{"formula": "orthorhombic IrSi", "sg": "Pnma, No. 62", "case": "unsupported (101) film with a thickness of 1.66 nm, made, conduction along [010] at 300 K, partitioned by atomic-sphere projection weights, slab of 24 atomic layers cleaved to leave Ir 0.21 Å above the underlying Si plane on each face", "xc": "r2SCAN", "remark": "magnetic here, unlike the bulk, perhaps spuriously; functionals differ widely on its moments", "fraction of the ballistic conductance carried by layer 7 from the top (Ir) [%]": 11.5, "fraction of the ballistic conductance carried by layer 8 from the top (Si) [%]": 0.6, "fraction of the ballistic conductance carried by layer 9 from the top (Si) [%]": 0.5, "fraction of the ballistic conductance carried by layer 10 from the top (Si) [%]": 0.4, "fraction of the ballistic conductance carried by layer 11 from the top (Si) [%]": 0.4, "fraction of the ballistic conductance carried by layer 12 from the top (Ir) [%]": 10.7}
{"formula": "cubic AlNb3", "sg": "Pm-3n, No. 223", "case": "unsupported (111) film with a thickness of 1.09 nm, made, 15 atomic planes, both outermost planes Al, [10-1] transport at 300 K, from projections onto atom-centered spheres", "xc": "r2SCAN", "fraction of the ballistic conductance carried by layer 1 from the top (Al) [%]": 0.6, "fraction of the ballistic conductance carried by layer 2 from the top (Nb) [%]": 15.2, "fraction of the ballistic conductance carried by layer 3 from the top (Al) [%]": 0.4, "fraction of the ballistic conductance carried by layer 4 from the top (Nb) [%]": 12.6, "fraction of the ballistic conductance carried by layer 5 from the top (Al) [%]": 0.2, "fraction of the ballistic conductance carried by layer 6 from the top (Nb) [%]": 13.5}